(10-10) wurtzite CdO surface, 12.6 Å thick layer by DFT-PBEsol → electron affinity (EA) 5.4 eV